Calculated properties

Formula, Symmetry, System, Functional, Result
orthorhombic Cu2MgGeS2Te2, "Fmm2, no. 42", lattice parameters set to Cu2CdGeS2Te2 values, evGW0@r2SCAN, computed band gap 0.8 eV
orthorhombic SrHfO3, "Cmcm, no. 63", "+3% biaxial strain parallel to (010), zero out-of-plane strain", HSE06+BSE, RI at 589 nm (incl. excitons) 2.113